gaseous chlorodimethylindium (InMe2Cl), In atom (bonded to 2 C and Cl), isolated molecule
functional: all-electron r2SCAN ΔSCF on r2SCAN+rVV10 geometries
remark: its lab check passed, but lacked some of these elements
indium 3d5/2 core-electron binding energy relative to that of In bonded to 3 C in an isolated In(CH₃)₃ molecule: 0.98 eV

In₂O₃(111) (bixbyite, clean surface), surface In atom (bonded to 5 O, and to O of the adsorbate; 0.8 Å below the adsorbate-free surface's top heavy atom; one of 2 alike) beside intact adsorbed HCOOH, coverage 0.56 per nm²
functional: HSE06 ΔSCF on r2SCAN+rVV10 geometries
remark: at best metastable, as a reacted form is lower; a bond of the surface opens
binding energy offset of the indium 3d5/2 photoemission peak from the substrate's own peak: -0.31 eV

pristine InP(110), surface In atom (bonded to 2 P, and to F and N of the adsorbate; 0.5 Å below the adsorbate-free surface's top heavy atom) beside reacted NF3 (split into N (on In and P), 2 × F (on P) and F (on In)), coverage 0.68 per nm²
functional: r2SCAN ΔSCF on r2SCAN+rVV10 geometries
remark: its lab check passed, but had no case like this; other products may be lower
binding energy offset of the indium 3d5/2 photoemission peak from the substrate's own peak: 0.14 eV
initial-state term of ΔEB(In 3d5/2) relative to the substrate line: -0.38 eV
In 3d5/2 final-state shift vs. the substrate line: 0.52 eV

OH-terminated amorphous InGaZnO₄ (6.9 OH nm⁻²), In atom (bonded to 3 C, and to O of the surface) of intact adsorbed (3-dimethylaminopropyl)dimethylindium, coverage 0.86 per nm²
functional: r2SCAN ΔSCF on r2SCAN+rVV10 geometries
remark: not checked against measurements; one small patch, and a learned potential made the glass; the surface is metastable, as it has a lower form; partly dissociated, with a bond stretched by over 18%; a bond of the surface opens
core-level In 3d5/2 binding-energy shift (relative to In bonded to 3 C and N in gaseous InMe2(dmp)): -0.61 eV
initial-state part of the In 3d5/2 shift (relative to In bonded to 3 C and N in gaseous InMe2(dmp)): 0.18 eV
final-state (screening) part of the In 3d5/2 shift (relative to In bonded to 3 C and N in gaseous InMe2(dmp)): -0.79 eV

hydroxylated monoclinic HfO₂(-111) surface (2.3 terminal OH/nm², 2.3 bridging OH/nm²), In atom (in C2H6In; bonded to 2 C, and to 2 O of the surface) of the adsorbed product of the step O-H* + InMe3 → O-InMe2* + CH4, coverage 0.76 per nm²
functional: HSE06 ΔSCF on r2SCAN+rVV10 geometries
remark: not checked against measurements; the product may have lower forms
indium 3d5/2 core-electron binding energy relative to that of In bonded to 3 C in an isolated In(CH₃)₃ molecule: -0.89 eV

amorphous Si₂N₂O surface with NH₂, OH and NH densities of 1.7, 3.4 and 3.4 nm⁻², respectively, In atom (bonded to 3 C, and to O of the surface) of intact adsorbed InMe3, coverage 0.85 per nm²
functional: r2SCAN ΔSCF on r2SCAN+rVV10 geometries
remark: not checked against measurements; one small patch, and a learned potential made the glass; the surface is metastable, as it has a lower form
indium 3d5/2 core-electron binding energy relative to that of In bonded to 3 C in an isolated In(CH₃)₃ molecule: -1.64 eV
ΔBE_initial(In 3d5/2) vs. In bonded to 3 C in gaseous InMe3: -0.64 eV
In 3d5/2 final-state shift ΔEfs, referenced to In bonded to 3 C in the free TMIn molecule: -1.00 eV